Computed values

- Co₃RhFe₂Ga₂ in Fmmm, No. 69: HSE06 ΔE_mix vs. P4/mmm Co₂FeGa and P4/mmm Rh₂FeGa -26.85 meV atom⁻¹, νH 0.244, longitudinal acoustic velocity (polycrystalline average) 5.665 km s⁻¹, polycrystalline shear wave velocity 3.295 km s⁻¹, Debye temperature ΘD from the average sound velocity 467.4 K